DFT results

Formula & System & Method & Remark & Segregation energy from a substitutional site in bulk Rh (negative if bound) [eV] \\
\hline
Rh(Zr) Σ11 (113)/[1$\bar{1}$0] symmetric tilt grain boundary, fcc Rh host with Zr at the boundary & one solute per 0.84 nm² of GB, occupying the most loosely packed Rh site & DFT (r2SCAN) & this method missed its lab check & -0.28 \\